Simulation summary

| Crystal | System | Method | Remark | IAO partial charge on O in the ground state [e] |
|---|---|---|---|---|
| a-ZrO2/a-Al2O3 stack | O atom (bonded to 3 Al at 1.72 to 1.82 Å; 2.3 Å from the defect's centre; 2.6 Å into the amorphous Al2O3 from the interface) at an O vacancy (charge 0; 4.2 Å into the amorphous Al2O3 from the interface) in a stack | DFT-HSE06 | one small model of the interface | -0.91 |
| o-Hf0.5Zr0.5O2(100) on a-SiO2 | O atom (bonded to 2 Si at 1.61 to 1.66 Å with an angle of 122°; 4.2 Å from the defect's centre; 1.6 Å into the amorphous SiO2 from the interface) at an O vacancy (charge +2; 0.4 Å into the orthorhombic Hf0.5Zr0.5O2 from the interface) in a stack | DFT-HSE06 | one small model of the interface; the alloy is an ordered stand-in | -0.90 |